Q: What does DFT (r2SCAN) give for the barium yttrium tin fluoride Ba<sub>2</sub>YSn<sub>2</sub>F<sub>11</sub> (space group P3<sub>2</sub>)?
A: The field gradient Vzz (Y) is -4.32 ×10²¹ V/m² and the field gradient's asymmetry (Y) is 0.99.

Q: What does DFT (r2SCAN) give for ZrTi2Mn9 (space group C2/m)?
A: The field gradient Vzz (Zr) is -2.17 ×10²¹ V/m², the field gradient's asymmetry (Zr) is 0.20, the quadrupole coupling size (Zr) is 9.22 MHz, the highest NQR line (Zr) is 2.74 MHz, the field gradient Vzz (Ti) is -1.23 ×10²¹ V/m² and the field gradient's asymmetry (Ti) is 0.31.

Q: What does DFT (r2SCAN) give for La3Mg2Pd4 (space group C2/m)?
A: The field gradient Vzz (Mg) is -0.75 ×10²¹ V/m², the field gradient's asymmetry (Mg) is 0.55, the quadrupole coupling size (Mg) is 3.60 MHz and the highest NQR line (Mg) is 1.03 MHz.

Task: estimate the DFT (r2SCAN) result for Ba<sub>5</sub>Pd<sub>2</sub>Bi intermetallic (space group I4/mcm).
Answer: field gradient Vzz (Pd) -5.60 ×10²¹ V/m², field gradient's asymmetry (Pd) 0.02, quadrupole coupling size (Pd) 89.4 MHz, highest NQR line (Pd) 26.8 MHz, field gradient Vzz (Bi) 2.02 ×10²¹ V/m² and field gradient's asymmetry (Bi) 0.00

Q: What does r2SCAN+U give for Ba<sub>2</sub>CaCuGa<sub>2</sub>F<sub>14</sub> (space group C2/c)?
A: The field gradient Vzz (Ga) is -3.11 ×10²¹ V/m², the field gradient's asymmetry (Ga) is 0.78, the quadrupole coupling size (Ga) is 12.9 MHz and the highest NQR line (Ga) is 7.06 MHz.

Q: What does DFT (r2SCAN) give for the zirconium lead oxide Zr<sub>5</sub>Pb<sub>3</sub>O (space group P6<sub>3</sub>/mcm)?
A: The field gradient Vzz (Pb) is -31.7 ×10²¹ V/m², the field gradient's asymmetry (Pb) is 0.87 and the field gradient Vzz (O) is 0.02 ×10²¹ V/m².

Task: estimate the DFT (r2SCAN) result for CuInZrSe2S (space group Cmcm).
Answer: field gradient Vzz (Cu) 1.74 ×10²¹ V/m², field gradient's asymmetry (Cu) 0.52, quadrupole coupling size (Cu) 9.25 MHz, highest NQR line (Cu) 4.83 MHz, field gradient Vzz (In) 1.08 ×10²¹ V/m² and field gradient's asymmetry (In) 0.44

Q: What does DFT (r2SCAN) give for the strontium calcium molybdenum oxide Sr<sub>2</sub>CaMoO<sub>6</sub> (space group C2/m)?
A: The field gradient Vzz (Sr) is -5.02 ×10²¹ V/m², the field gradient's asymmetry (Sr) is 0.63, the quadrupole coupling size (Sr) is 37.0 MHz, the highest NQR line (Sr) is 5.96 MHz, the field gradient Vzz (Ca) is -1.41 ×10²¹ V/m² and the field gradient's asymmetry (Ca) is 0.07.

Q: What does r2SCAN+rVV10 give for C<sub>4</sub>H<sub>16</sub>Ga<sub>2</sub>MnN<sub>4</sub>S<sub>4</sub> (space group C2/c)?
A: The field gradient Vzz (Mn) is 6.39 ×10²¹ V/m², the field gradient's asymmetry (Mn) is 0.60, the quadrupole coupling size (Mn) is 51.0 MHz, the highest NQR line (Mn) is 14.4 MHz, the field gradient Vzz (Ga) is -2.32 ×10²¹ V/m² and the field gradient's asymmetry (Ga) is 0.94.

Task: estimate the r2SCAN+rVV10 result for BaAu<sub>2</sub>SiSe<sub>3</sub>S (space group P1).
Answer: field gradient Vzz (S) -10.6 ×10²¹ V/m², field gradient's asymmetry (S) 0.79, quadrupole coupling size (S) 17.7 MHz and highest NQR line (S) 9.75 MHz

Q: What does DFT (r2SCAN) give for Cu<sub>2</sub>GaTeSe<sub>2</sub> (space group Cc)?
A: The field gradient Vzz (Ga) is -2.45 ×10²¹ V/m², the field gradient's asymmetry (Ga) is 0.74, the quadrupole coupling size (Ga) is 10.1 MHz, the highest NQR line (Ga) is 5.50 MHz, the field gradient Vzz (Te) is 18.7 ×10²¹ V/m² and the field gradient's asymmetry (Te) is 0.66.

Q: What does DFT (r2SCAN) give for Ni<sub>2</sub>IrGa<sub>3</sub> intermetallic (space group P4/mmm)?
A: The field gradient Vzz (Ni) is -1.44 ×10²¹ V/m², the field gradient's asymmetry (Ni) is 0.00, the quadrupole coupling size (Ni) is 5.62 MHz and the highest NQR line (Ni) is 2.81 MHz.

Task: estimate the DFT (r2SCAN) result for Sc<sub>3</sub>Ru<sub>2</sub>Ir intermetallic (space group P4/mmm).
Answer: field gradient Vzz (Ru) 0.42 ×10²¹ V/m², field gradient's asymmetry (Ru) 0.00, quadrupole coupling size (Ru) 4.69 MHz and highest NQR line (Ru) 1.41 MHz

Q: What does DFT (r2SCAN) give for Ni<sub>3</sub>Cu intermetallic (space group Cmmm)?
A: The field gradient Vzz (Cu) is 0.17 ×10²¹ V/m², the field gradient's asymmetry (Cu) is 0.40, the quadrupole coupling size (Cu) is 0.909 MHz and the highest NQR line (Cu) is 0.466 MHz.

Task: estimate the DFT (r2SCAN) result for TlIF<sub>6</sub> (space group R-3m).
Answer: field gradient Vzz (F) 13.3 ×10²¹ V/m² and field gradient's asymmetry (F) 0.12

Q: What does r2SCAN+rVV10 give for C<sub>14</sub>H<sub>12</sub>B<sub>2</sub>O<sub>4</sub> (space group P2<sub>1</sub>/c)?
A: The field gradient Vzz (B) is 3.07 ×10²¹ V/m², the field gradient's asymmetry (B) is 0.44, the quadrupole coupling size (B) is 3.01 MHz and the highest NQR line (B) is 1.55 MHz.